Computed values

A C atom (bonded to 2 F, and to 2 Ru of the surface) of intact adsorbed CF2 on Ru(0001) surface with a 1/4 ML p(2×2) oxygen adlayer in hcp hollow sites (θ = 0.99 nm⁻²) was studied in r2SCAN+rVV10 (remark: at best metastable, as a reacted form is lower), where its min. C-F bond distance equals 1.33 Å, its max. C-F bond distance equals 1.42 Å, its r(C_ads–Ru_surf) equals 2.04 Å and its vertical position with respect to the top non-H surface atom prior to adsorption equals 0.5 Å.